PbTe3Tl4 (I4/mcm) | r2SCAN+rVV10 | bulk modulus: 33 GPa
PtScTe (P4/nmm) | r2SCAN+rVV10 | shear modulus: 30 GPa | Young's modulus: 81 GPa
anatase-type O2Zr | r2SCAN | formation energy: -3.69 eV/atom; vs observed: O2Zr (monoclinic, P21/c): formation enthalpy -258.5 kcal/mol (298 K)
YNb3O6 (Cm) | r2SCAN | shear modulus: 67 GPa | Young's modulus: 170 GPa